[rev-vdW-DF2] atomic Cu adsorbed on Al-terminated θ-CuAl2(001) (remark: the surface itself rearranges): shortest Cu–Al bond length between adsorbate and surface = 2.35 angstrom, shortest bond from adsorbate Cu to surface Cu = 2.54 angstrom